1. amorphous InGaZnO4 (cooled at 270 K/ps), Ga atom (bonded to 5 O; 3.51 Å from the defect) at an O vacancy holding one H (charge -1; as H on metal; the missing O was bonded to 1 In and 3 Zn; nearest metals In at 1.6 Å, In at 1.8 Å, Zn at 2.0 Å, Zn at 3.6 Å and In at 3.9 Å): HSE06 on r2SCAN geometries (remark: such values missed their lab check; a learned potential made the glass; metals trap two of the electrons, and in HSE06 such forms are almost never as stable as charge +1; includes a lasting rearrangement of the glass) ⁷¹Ga C_Q -18.0 MHz
2. amorphous In-Ga-Zn oxide (In:Ga:Zn = 1:1:2), Ga atom (bonded to 4 O and 1 H; to 5 O without the defect; 1.82 Å from the defect) at an O vacancy holding one H (charge +1; as H on metal; the missing O was bonded to 2 Ga and 1 Zn; nearest metals Ga at 1.7 Å, Ga at 1.9 Å, Zn at 2.0 Å, In at 3.2 Å and Zn at 3.4 Å): LAK on r2SCAN geometries (remark: such values missed their lab check; a learned potential made the glass) ⁷¹Ga C_Q 40.9 MHz
3. amorphous oxide with a metal composition of In:Ga:Zn = 2:3:1, Ga atom (bonded to 5 O at 1.87 to 2.05 Å), defect-free, quenched sample 2: r2SCAN with semicore states (remark: such values missed their lab check; a learned potential made the glass) ⁷¹Ga C_Q -21.0 MHz
4. amorphous oxide with a metal composition of In:Ga:Zn = 1:2:1, Ga atom (bonded to 5 O; 3.74 Å from the defect) at an O vacancy holding one H (charge +1; as H on metal; the missing O was bonded to 1 In, 2 Ga and 1 Zn; nearest metals Ga at 1.8 Å, In at 2.0 Å, Ga at 2.5 Å, Zn at 2.6 Å and Ga at 3.7 Å): LAK on r2SCAN geometries (remark: such values missed their lab check; a learned potential made the glass) ⁷¹Ga C_Q -13.7 MHz
5. amorphous Ga2O3, Ga atom (bonded to 5 O; 2.33 Å from the defect) at an O vacancy holding one H (charge +1; as H on metal; the missing O was bonded to 3 Ga; nearest metals Ga at 1.9 Å, Ga at 2.2 Å, Ga at 2.3 Å, Ga at 3.3 Å and Ga at 3.7 Å): LAK on r2SCAN geometries (remark: such values missed their lab check; a learned potential made the glass; the sign means little, as η is near 1) ⁷¹Ga C_Q 26.3 MHz
6. amorphous indium gallium oxide with an atomic In:Ga ratio of 1:1, Ga atom (bonded to 4 O at 1.82 to 1.96 Å), defect-free, quenched sample 3: r2SCAN with semicore states (remark: such values missed their lab check; a learned potential made the glass; the sign means little, as η is near 1) ⁷¹Ga C_Q 24.8 MHz
7. amorphous oxide with a metal composition of In:Ga:Zn = 1:3:2, Ga atom (bonded to 3 O and 1 H; to 4 O without the defect; 1.74 Å from the defect) at an O vacancy holding one H (charge +1; as H on metal; the missing O was bonded to 1 In and 2 Ga; nearest metals Ga at 1.9 Å, Ga at 1.9 Å, In at 2.7 Å, Zn at 3.4 Å and In at 3.5 Å): LAK on r2SCAN geometries (remark: such values missed their lab check; a learned potential made the glass) ⁷¹Ga C_Q 27.2 MHz
8. amorphous indium gallium oxide with an atomic In:Ga ratio of 1:2, Ga atom (bonded to 5 O; 3.97 Å from the defect) at an O vacancy holding one H (charge -1; as H on metal; the missing O was bonded to 4 Ga; nearest metals Ga at 1.7 Å, Ga at 2.0 Å, Ga at 2.2 Å, Ga at 2.2 Å and Ga at 3.3 Å): r2SCAN (remark: such values missed their lab check; a learned potential made the glass; it may ionize in a larger cell; metals trap two of the electrons, and in HSE06 such forms are almost never as stable as charge +1) ⁷¹Ga C_Q -26.9 MHz, η (EFG) 0.71
9. amorphous gallium zinc oxide with an atomic Ga:Zn ratio of 2:1, Ga atom (bonded to 4 O at 1.83 to 1.90 Å), defect-free, quenched sample 2: r2SCAN (remark: such values missed their lab check; a learned potential made the glass) ⁷¹Ga C_Q -15.0 MHz, η (EFG) 0.47
10. amorphous oxide with a metal composition of In:Ga:Zn = 3:2:1, Ga atom (bonded to 4 O; 2.76 Å from the defect) at an O vacancy (charge +2; the missing O was bonded to 3 In and 1 Ga; nearest metals In at 2.1 Å, In at 2.5 Å, In at 2.5 Å, Ga at 2.8 Å and Ga at 3.7 Å): r2SCAN (remark: such values missed their lab check; a learned potential made the glass) ⁷¹Ga C_Q -26.1 MHz, η (EFG) 0.84
11. amorphous oxide with a metal composition of In:Ga:Zn = 4:2:3, Ga atom (neighbours O at 1.84, 1.87, 1.93 and 2.15 Å; H at 1.73 Å; nearest metal Ga at 3.10 Å; 1.73 Å from the defect) at an O vacancy holding one H (charge +1; as H on metal; the missing O was bonded to 2 In and 1 Ga; nearest metals Ga at 1.7 Å, In at 2.2 Å, In at 2.3 Å, Zn at 2.7 Å and Zn at 3.5 Å): HSE06 on r2SCAN geometries (remark: such values missed their lab check; a learned potential made the glass) ⁷¹Ga C_Q -24.1 MHz, η (EFG) 0.80
12. amorphous oxide with a metal composition of In:Ga:Zn = 1:4:1, Ga atom (bonded to 4 O; 2.92 Å from the defect) at interstitial H (charge -1; as H on metal; nearest metals Ga at 1.5 Å, Zn at 1.7 Å, Ga at 2.9 Å, Ga at 3.3 Å and Ga at 3.4 Å): LAK on r2SCAN geometries (remark: such values missed their lab check; a learned potential made the glass; usually not the lowest form at this charge) ⁷¹Ga C_Q -7.9 MHz